compound & functional & remark & result \\
\hline
a-Al$_2$O$_3$–crystalline HfAlN$_2$ interface, with 4.5 O/nm² at the interface & r2SCAN & a learned potential made the glass; this method failed its lab check & effective workfunction Φ$_{eff}$ 3.257 eV \\
Ti$_2$C (111) on HfS$_2$ (0001) & r2SCAN+rVV10 & this method failed a lab check: work of separation & work of separation 2.66 J m⁻² \\
Ho (10$\bar{1}$1) on BAs (110) & r2SCAN+rVV10 & this method failed a lab check: work of separation & work of separation 2.97 J m⁻² \\
a-Al$_2$O$_3$–WZn interface & r2SCAN with HSE06 band edges & a learned potential made the glass; doubtful & p-type barrier height 4.33 eV \\
a-HfSiO$_4$–crystalline IrNi interface, with 7 O/nm² at the interface & r2SCAN & a learned potential made the glass & vacuum work function of the separated metal slab 6.090 eV; work per unit area to separate the interface without relaxation 0.875 J m⁻² \\
AlGaSb$_2$ (001) covered by WSi$_2$ & r2SCAN with HSE06 band edges & this method failed a lab check: a barrier's change between two contacts on one III–V crystal; this method failed a lab check: a barrier's change between two nitrides or other such compounds on Si or Ge & n-type barrier height 0.55 eV; p-type barrier height 0.29 eV \\
YAlO$_3$ (100) on Ag (110) & r2SCAN+rVV10 & an idealized interface; this method failed its lab check & clamped-ion inverse interface capacitance 2.3 m²/F; EOT increase with ions held fixed 0.8 angstrom \\
β-Ga$_2$O$_3$ (100) covered by Pt$_2$Si & r2SCAN with HSE06 band edges & this method failed its lab check & n-type barrier height 0.45 eV; p-type barrier height 3.74 eV \\
1L ZrS$_2$/1T-TaS$_2$ & r2SCAN+rVV10 with HSE06 band edges & this method failed a lab check: a barrier's change between two contacts, against spectra & n-type barrier height 0.316 eV; p-type barrier height 1.67 eV \\
a-Al$_2$O$_3$–La$_3$Ti interface & r2SCAN with HSE06 band edges & a learned potential made the glass; doubtful & p-type barrier height 4.954 eV \\
junction between KNbO$_3$ and SrSnO$_3$, coherently strained to (001)-oriented SrSnO$_3$ & a dielectric-dependent hybrid with spin–orbit coupling & - & valence-band offset (KNbO$_3$ minus SrSnO$_3$) 0.734 eV; calculated band gap of KNbO$_3$ 2.796 eV; calculated band gap of SrSnO$_3$ 4.281 eV \\
Ir$_2$P (100) on WN (10$\bar{1}$2) & r2SCAN+rVV10 & - & work of separation 6.32 J m⁻²; minimum interfacial distance 2.59 angstrom; contact potential difference 0.74 eV \\
Nb$_5$Si$_3$ (110) contact to MgF$_2$ (100) & r2SCAN+rVV10 with HSE06 band edges & this method failed a lab check: a barrier's change between two metals on one substrate & n-type barrier height 2.27 eV; p-type barrier height 7.36 eV \\
a-Al$_2$Hf$_2$O$_7$/1L WSe$_2$ gate stack & r2SCAN with hybrid band edges & a learned potential made the glass; this method failed its lab check & electron barrier height 1.553 eV; hole barrier height 3.326 eV \\
a-HfO$_2$–NbW interface & r2SCAN with HSE06 band edges & a learned potential made the glass; doubtful & p-type barrier height 4.092 eV \\
a-Zr$_{0.9}$P$_{0.1}$O$_{2.05}$/Ge gate stack & dielectric-dependent PBE0 & a learned potential made the glass; this method failed its lab check & calculated E$_g$ (insulator) 5.796 eV \\